Simulation summary

Within hybrid DFT (HSE06), AgTaTeO6 in P312 is found to have an enthalpy of formation of -1.52 eV per atom.
Within r²SCAN+U+rVV10, monoclinic PbCu2O3 in C2/m, no. 12 is found to have an enthalpy of formation of -0.84 eV per atom.